DFT results

Compound & Space group & experimental value & Theory & Result \\
\hline
Be$_2$Ir$_2$Gd & I4/mmm & - & r2SCAN & crystal density 12.29 g/cm3; ΔE vs. competing phases 43 meV per atom; crystal binding energy relative to isolated atoms 5.76 eV atom⁻¹; electronic density of states at the Fermi level N(E$_F$) 0.33 per eV per atom \\
OsNbO$_{10}$P$_2$ & P$\bar{1}$ & - & r2SCAN & crystal density 4.86 g/cm3; crystal binding energy relative to isolated atoms 5.73 eV atom⁻¹ \\
calcium ethanedioate & P4$_2$/mnm & CaC2O4 (phase not stated): formation enthalpy = -1360.6 kJ/mol (single crystal, 298 K) & r²SCAN+rVV10 & formation energy -1.92 eV atom⁻¹ \\
Sn$_2$Cs$_2$Se$_2$S$_3$ & C2/c & - & r²SCAN+rVV10 & average volume per atom 31.0 Å³ per atom \\